DFT-r2SCAN gives Ta solute atom at the Σ9 (114) symmetric tilt grain boundary about the [1$\bar{1}$0] axis in body-centred cubic Mo (one solute per 0.84 nm² of boundary area) (remark: not checked against measurements) an energy change on moving the solute from a substitutional site in bulk Mo to the free-surface site where cleavage leaves it of 0.12 eV.
DFT-r2SCAN gives Ru at the coincidence interface of Mo(110) with β-Si3N4(0001) (one solute atom per 1.05 nm², matched at 15:2 surface cells, rotated by 19.5°, Si3N4 strained by 3.6% and 1.5%) (remark: not checked against measurements; an idealized interface, with no sites tried inside the Si3N4; the fracture surfaces are metastable; includes a transfer of charge that parted faces wouldn't have) a free-surface segregation energy of a solute from a substitutional site in bulk Mo to the Si$_3$N$_4$ fracture surface (negative if bound) of 0.01 eV.
DFT-r2SCAN predicts that Ta at the coincidence interface of Mo(110) with Si-terminated 3C-SiC(111) (one solute atom per 0.84 nm², matched at 6:5 surface cells, rotated by 19.5°, SiC strained by 2.3% and 0.2%) (remark: not checked against measurements; an idealized interface, with no sites tried inside the SiC; includes a transfer of charge that parted faces wouldn't have) has a free-surface segregation energy of a solute from a substitutional site in bulk Mo to the SiC fracture surface (negative if bound) of 2.77 eV.
DFT-r2SCAN gives Ti at the coincidence interface of Mo(110) with Ti-terminated TiN(111) (one impurity atom per 0.98 nm², near-coincidence match of 14:13 surface cells, in-plane rotation 0.8°, misfit accommodated by straining TiN 0.2% and -2.7%) (remark: not checked against measurements; an idealized interface, with no sites tried inside the TiN) a free-surface segregation energy of a solute from a substitutional site in bulk Mo to the TiN fracture surface (negative if bound) of 1.39 eV.
DFT-r2SCAN predicts that Mg at the Mo(110)/Ru(0001) coincidence interface (Γ = 1/1.05 atoms/nm², 15:16 interface supercell, twisted by 24.7°, Ru lattice strained 3% and 0.9%) (remark: not checked against measurements; an idealized interface, with no sites tried inside the Ru) has an E$_{seg}$^FS (solute on the Ru fracture surface vs. substitutional in bulk Mo, negative if bound) of -1.58 eV.
DFT-r2SCAN predicts that Ta at the coincidence interface of Mo(110) with N-terminated wurtzite AlN(000-1) (one solute atom per 0.84 nm², matched at 6:5 surface cells, rotated by 19.5°, AlN strained by 1.4% and -0.6%) (remark: not checked against measurements; an idealized interface, with no sites tried inside the AlN) has a solute free-surface segregation energy, Mo fracture surface vs bulk Mo substitutional site (negative if favourable) of 0.02 eV.
DFT-r2SCAN predicts that interfacial Ta in the Mo(110)/Al$_2$O$_3$(0001) coincidence interface (alpha polymorph of Al$_2$O$_3$, Al-terminated) (one impurity atom per 0.77 nm², near-coincidence match of 11:4 surface cells, in-plane rotation 7.1°, misfit accommodated by straining Al$_2$O$_3$ 2.4% and -3.9%) (remark: not checked against measurements; an idealized interface, with no sites tried inside the Al2O3; the cell's two interfaces act on each other across the thin layer) has a solute free-surface segregation energy, Mo fracture surface vs bulk Mo substitutional site (negative if favourable) of 0.01 eV.
DFT-r2SCAN predicts that solute Ti at the Mo(110)/bcc-Ta(110) CSL heterointerface (Γ = 1/0.63 atoms/nm², 9:8 interface supercell, twisted by 19.5°, Ta lattice strained 1.1% and 1.1%) (remark: not checked against measurements; an idealized interface, with no sites tried inside the Ta; an atom of the conductor has entered the other material) has an E$_{seg}$^FS (solute on the Ta fracture surface vs. substitutional in bulk Mo, negative if bound) of 1.28 eV.
DFT-r2SCAN predicts that Ta at the Mo(110)/α-quartz SiO$_2$(0001) coincidence interface with O-terminated SiO$_2$ (one impurity atom per 1.19 nm², near-coincidence match of 17:6 surface cells, in-plane rotation 4.7°, misfit accommodated by straining SiO$_2$ -0.9% and -4.3%) (remark: not checked against measurements; an idealized interface, with no sites tried inside the SiO2; the partner has distorted; the conductor would break within itself first; the fracture surfaces are metastable; the bare oxygen-rich face may have a lower form) has a solute free-surface segregation energy, Mo fracture surface vs bulk Mo substitutional site (negative if favourable) of 0.02 eV.